Computed values

| crystal | symmetry | case | method | remark | work function Φ [eV] |
|---|---|---|---|---|---|
| Y5Te | - | thin film exposing the (110) face, ~13 Å thick, outermost Y replaced by Lu | DFT-HSE06 | - | 2.83 |
| (0001)-oriented Co3PtNi3 surface | P63/m, no. 176 | 10.2 Å thin film | HSEsol | doubtful: the run may have ended in a false, metastable or unconverged electronic or spin state | 4.53 |
| (11-20)-oriented SrMgZn surface | P-6m2, no. 187 | 4.8 Å thin film | DFT-r2SCAN | - | 2.98 |
| Mn3Sb2 | R-3m | (10-11) surface, 4.5 Å film | DFT-PBEsol | doubtful | 4.28 |
| Pd4Au5 | - | (100) film, about 8 Å thick ({110} on the underlying cubic axes) | DFT-r2SCAN | - | 4.98 |
| NiCu3 | - | thin film exposing the (001) face, thickness ≈ 13 Å, indexed as {10-10} in the underlying hexagonal cell, Ag substituted for the outermost Cu | DFT-PBEsol | - | 4.66 |
| (010)-oriented AuAsTe surface | P-1, no. 2 | 10.7 Å thin film | DFT-PBEsol | - | 4.26 |
| WPt5Cu4 | P4/mmm | (110) surface, 3.9 Å film | DFT-PBEsol | - | 5.34 |
| (010)-oriented TaNbNi2Al4 surface | Cm, no. 8 | 9.4 Å thin film | DFT-PBEsol | - | 4.32 |
| LaAuGaAl2 | Imm2 | (100) surface, 4.3 Å film | SCAN+rVV10 | - | 4.20 |
| SrCaAg | C2/m | (010) surface, 8.7 Å film | DFT-PBEsol | - | 2.86 |
| LaSnO | - | (100) film, about 10 Å thick (on the ordered crystal's own axes), with Gd for the outermost La | DFT-r2SCAN | doubtful | 3.25 |
| Ag3Al7 | C2/m | (110) surface, 11.5 Å film | vdW-DF-C09 | - | 3.95 |
| (10-10)-oriented CaScBi2 surface | R-3m, no. 166 | 12.2 Å thin film | DFT-r2SCAN | - | 3.21 |
| (11-20)-oriented RuRhCoAl surface | P3m1, no. 156 | 5.4 Å thin film | DFT-PBEsol | - | 4.50 |
| Sr2FeO3Br | P4/nmm | sheet, 2 layers | rev-vdW-DF2 | - | 5.13 |
| (10-10)-oriented LaIrAl surface | P-62m, no. 189 | 6.1 Å thin film | DFT-r2SCAN | - | 2.66 |
| Zr2AlN | R-3m | (11-20) surface, 9.6 Å film | optPBE-vdW | - | 3.46 |
| (001)-oriented V2NiSi2 surface | C2/m, no. 12 | 15.2 Å thin film | DFT-r2SCAN | - | 4.32 |
| Ti4Nb3Pt2 | - | thin film exposing the (10-10) face, around 8 Å in thickness, indices relative to the ordered structure's axes, outermost Pt exchanged for Pd | HSE12s | doubtful: this k-mesh is coarse for a metal | 3.80 |
| Pd2Al | - | (001) film, about 15 Å thick, with Pt for the outermost Pd | vdW-DF3-opt1 | - | 5.51 |
| (100)-oriented Mn2PAs surface | Pmn21, no. 31 | 9.7 Å thin film | DFT (LDA) | - | 4.54 |
| (110)-oriented Pd3Zn2O8 surface | C2/m, no. 12 | 10.0 Å thin film | DFT-PBEsol | - | 6.35 |
| (100)-oriented MgMnGe surface | P4/nmm, no. 129 | 9.6 Å thin film | DFT (LDA) | - | 4.24 |
| CaNbB4 | - | thin film exposing the (11-20) face, approximately 8 Å thick | DFT-PBEsol | - | 3.60 |
| Ni3Sn2 | R-3m | (10-11) surface, 17.6 Å film | DFT (LDA) | - | 4.67 |
| Mg5PdCu4 | P4/mmm | (110) surface, 8.8 Å film | DFT-HSE06 | - | 3.82 |
| HgTl | - | thin film exposing the (110) face, ~11 Å thick, outermost Hg replaced by Li | DFT-HSE06 | - | 3.40 |
| (110)-oriented Pt3Pd2 surface | I4/mmm, no. 139 | 7.8 Å thin film | DFT-PBEsol | - | 5.50 |
| (11-20)-oriented KIrS2 surface | R3m, no. 160 | 5.5 Å thin film | DFT-r2SCAN | - | 3.50 |
| (10-10)-oriented MgRuAs surface | P-62m, no. 189 | 11.6 Å thin film | r2SCAN+SOC | - | 4.20 |
| AuAg4In | - | thin film exposing the (100) face, around 13 Å in thickness, indices relative to the ordered structure's axes, outermost Ag exchanged for Cu | DFT-r2SCAN | - | 4.50 |